First-principles data

MnCo5Ga2 (space group P4/mmm)
functional: r2SCAN
net magnetic moment μ: 1.28 μB per atom

Ru3ZnSi2 (space group P-3m1)
functional: Meep, on r2SCAN
photomask dense-line image contrast: 99.9 %
reticle-induced offset in best focus between two pitches: 13.1 nm

HgZn2Te3 (space group Cc)
functional: r2SCAN's bands fitted to HSE06's (with spin-orbit coupling)
HSE06+SOC band gap of the bands used: 1.07 eV

(310) ordered Cd0.2Zn0.8O surface (space group Cmc21)
functional: r2SCAN
surface energy γ: 1.08 J m-2

K2Cd2Ge2O7 (space group C2221)
functional: PBE0
net magnetic moment μ: 0.00 μB per atom

YSc2Te4 (space group C2/m)
functional: r2SCAN+rVV10
shear modulus of elasticity: 26 GPa
E: 67 GPa

Ho2Co15Ni2 (space group R-3m)
functional: r2SCAN
remark: 4f moments left out
net magnetic moment μ: 1.39 μB per atom

(10-11) Nb4GaC2 surface (space group P63/mmc)
functional: r2SCAN
workfunction: 3.93 eV

MgSb2 (space group Immm)
functional: r2SCAN+rVV10
degree of current spin polarization (negative when minority-spin dominated): 0.00 %
v_F (rms): 8.67 10⁵ m/s
smallest unscreened plasma frequency for any polarisation direction: 4.84 eV
ρλ figure of merit: 16.3 10⁻¹⁶ Ω m²
minimum ρλ over the transport axes: 12.6 10⁻¹⁶ Ω m²
resistivity scaling figure of merit ρ_0 × λ (worst axis): 19.5 10⁻¹⁶ Ω m²

BaCuSiTe3 (space group Pc)
functional: r2SCANh
net magnetic moment μ: 0.00 μB per atom

Zr3AlN (space group Cmcm)
functional: r2SCAN
r2SCAN plasma frequency: 3.73 eV
line resistivity at 8 nm linewidth and 300 K (square cross-section, r2SCAN): 21.6 μΩ-cm
r2SCAN electron-phonon resistivity at 77 K in the Ziman approximation: 3.80 μΩ-cm
Drude relaxation time at 300 K (r2SCAN): 11.1 fs
temperature coefficient of the phonon-limited resistivity at 300 K in r2SCAN: 0.389 % per K
resistivity ratio of the least conductive to the most conductive direction at the r2SCAN level: 7.54

Cu2In2SiS6 (space group Cc)
functional: AMSET without the carriers' screening of phonons (r2SCAN's bands fitted to HSE06's, with spin-orbit coupling)
Fröhlich scattering fraction for holes in the impurity-free crystal at 600 K: 97 %
thermoelectric power factor (PF) anisotropy ratio, best/worst axis, with hole doping optimized for the best axis (AMSET, T = 600 K): 2.8
p-type PF_max (AMSET, best axis, 600 K): 8.4 μW/(cm K²)
AMSET electrical conductivity at 600 K for a hole concentration of 10¹⁹ cm⁻³: 3 S/cm
hole drift mobility μ computed using AMSET at a carrier density of 10¹⁹ cm⁻³ and 600 K: 2 cm2/V·s